Computed values

| Formula | Space group | Case | Theory | Remark | Result |
|---|---|---|---|---|---|
| 3R-molybdenum(IV) sulfide | R3m | phosphorus at an interstitial site (P(i)) | HSE06 | a lower state may be missing; this method missed its lab check | trap level Et − Ev (0/-) 0.08 eV |
| rhombohedral BaTiO3 | R3m | interstitial Au | HSE06 | a lower state may be missing; spin-orbit coupling matters here, and is left out; less sure for a partly filled d or f shell; the carriers may be the host's own; a charge may not be stable; the host's gap is unsure; this method missed its lab check | trap level Et − Ev (4+/3+) 0.37 eV; trap depth Ec − Et (4+/3+) 3.79 eV |